Crystal; Symmetry; Method; Real part of the dielectric function at 633 nm; Optical dielectric constant (imaginary part, 633 nm)
Ba₂Pd₈As; #38; DFT (r2SCAN); -0.69; 19
AsN₂Se₂; #12; r2SCAN+rVV10; 7.7; 3.3
NiPtCuSn; #47; DFT (r2SCAN); -2.8; 22
Nb₃ZnC; #63; DFT (r2SCAN); 4.7; 23
Zr₆FeAu₂; #189; DFT (r2SCAN); -2.8; 20
Nb3Co4B7; Cmcm; DFT (r2SCAN); 1.3; 24
TaRuP; Pnma; DFT (r2SCAN); 10; 30
SrPtAu; #74; DFT (r2SCAN); -8.4; 19
Ca2Pd5Au5; Pmmm; DFT (r2SCAN); -6.2; 20
RhTe2S6; C2/m; r2SCAN+rVV10; 15; 5.1
Er₂Mo₃Si₄; #14; DFT (r2SCAN); 6.9; 19
CaY₂Zn₄Si₄; #71; DFT (r2SCAN); 6.6; 19
DyNi₂P₂; #139; DFT (r2SCAN); 2.0; 13
Sc₃Pd₂CuAl₃; #189; DFT (r2SCAN); -3.0; 25
Sc5MgAg4; P4/mmm; DFT (r2SCAN); -3.1; 8.8
AsIF3; Pc; r2SCAN+rVV10; 0.19; 1.6